Computed values

amorphous HfO2 with 6.7 OH per nm², reaction O-[C3H9Si]* + Hf(OiPr)4 → O-Hf(OiPr)3* + [C3H9Si]OiPr (Hf(OiPr)4 = tetraisopropoxohafnium) at a full inhibitor layer of (dimethylamino)trimethylsilane (bound by SiMe3(NMe2) + H* → SiC3H9* + C2H7N; 2.5 per nm²), less one molecule per cell,, 1.19 nm² cell, gas at 10 Pa by transition-state theory on rev-vdW-DF2//r2SCAN+rVV10 (remark: not checked against measurements; an upper limit; one patch of a glass that a learned potential made; with estimated vibrations) => log10 of the net rate per site in s⁻¹ at 150 °C, ignoring competing reactions 4.1, log10 of the net rate per site in s⁻¹ at 250 °C, ignoring competing reactions 4.1, log10 of the net rate per site in s⁻¹ at 350 °C, ignoring competing reactions 4.0
(2×2) oxygen-covered Ru(0001) surface (¼ ML in threefold hcp sites), MoO2Cl2 adsorbed on a full inhibitor layer of (dimethylamino)trimethylsilane (bound by SiMe3(NMe2) → SiC3H9* + C2H6N*; 1.1 per nm²), 1.76 nm² supercell by transition-state theory on r2SCAN+rVV10 (remark: not checked against measurements; the inhibitors move aside, over an unknown barrier; with estimated vibrations) => Arrhenius Ea for molecular desorption at 400 °C 1.63 eV, log10 of the prefactor of molecular desorption in s⁻¹ at 400 °C 17.2, log10 of the rate constant for non-dissociative desorption in s⁻¹ at 250 °C 1.5, log10 of the rate constant for non-dissociative desorption in s⁻¹ at 400 °C 5.0, log10 of the rate constant for non-dissociative desorption in s⁻¹ at 550 °C 7.2
native-oxide model for ruthenium consisting of a disordered RuO2 layer on Ru(0001) with 3.8 OH per square nanometre, reaction O-H* + Mo(NtBu)2(NMe2)2 → O-Mo(NtBu)(NHtBu)(NMe2)2* (Mo(NtBu)2(NMe2)2 = bis(tert-butylimido)bis(dimethylamido)molybdenum), 1.57 nm² supercell by r2SCAN+rVV10 (remark: a structure isn't fully relaxed; its electronic state is in doubt; one patch of a glass that a learned potential made) => Bader partial charge on the reacting H atom in the transition-state structure 0.55 e, Bader partial charge on the reacting Mo atom in the transition-state structure 2.34 e, Bader partial charge on the reacting N atom in the transition-state structure -1.16 e
bare Cu(111), bis(cyclopentadienyl)dimethylhafnium adsorbed on a full inhibitor layer of butanethiol (bound by BuSH → C4H9S* + ½ H2; 6.1 per nm²), 1.48 nm² cell, gas at 10 Pa by transition-state theory on optB88-vdW//r2SCAN+rVV10 (remark: not checked against measurements; with estimated vibrations) => log10 θeq of the intact molecule at 250 °C, neglecting reactions -8.7
clean TiN(100), reaction Hf(MeCp)2Me2 → Hf(MeCp)Me2* + MeCp* (Hf(MeCp)2Me2 = dimethylbis(methylcyclopentadienyl)hafnium), 1.78 nm² supercell by rev-vdW-DF2//r2SCAN+rVV10 (remark: r2SCAN+rVV10 missed its lab check on barriers) => reaction barrier from the adsorbed state 1.40 eV, ΔE‡ relative to the separated reactants 0.42 eV
clean tungsten (110) surface, reaction C8H18O3P* + H2O → OctPO3H2 + OH* at a full inhibitor layer of octylphosphonic acid (bound by OctPO3H2 → PC8H18O3* + ½ H2; 5.4 per nm²), supercell area 1.48 nm², p_gas = 10 Pa by transition-state theory on rev-vdW-DF2//r2SCAN+rVV10 (remark: r2SCAN+rVV10 missed its lab check on layers' densities and losses; with estimated vibrations) => log k (base 10, k in s⁻¹) for the surface reaction from the adsorbed state at 250 °C 8.5
methylated amorphous SiO2 (a model of SiOCH), with 2.8 Si-CH3 and 1.4 OH per nm², carrying the product of O-H* + CoCp(CO)2 → O-Co(CO)2* + CpH, reaction Co(CO)2* + H2 → CoH(CO)2* + H* (with that H on an atom that held the fragment), 1.45 nm² cell, gas at 10 Pa by transition-state theory on ωB97M-V//r2SCAN+rVV10 (remark: not checked against measurements; a structure isn't fully relaxed; one patch of a glass that a learned potential made; the product can fall back, so it assumes a further step that takes 1 s; the slab may have a lower form; with estimated vibrations) => log10 of the net rate per site in s⁻¹ at 150 °C, ignoring competing reactions -9.6, log10 of the net rate per site in s⁻¹ at 250 °C, ignoring competing reactions -9.9, log10 of the net rate per site in s⁻¹ at 350 °C, ignoring competing reactions -10.1, log10 of the net rate per site in s⁻¹ at 450 °C, ignoring competing reactions -10.3
Mo(110), with half a layer of O in threefold hollows (2×1), MoCl5 adsorbed on a full inhibitor layer of aniline (bound by aniline → C6H6N* + ½ H2; 3.9 per nm²), less one molecule per cell,, 1.82 nm² cell by rev-vdW-DF2//r2SCAN+rVV10 (remark: not checked against measurements; the adsorbed precursor is ionized, so this holds only at about one per cell) => molecular adsorption energy (negative if bound) -1.04 eV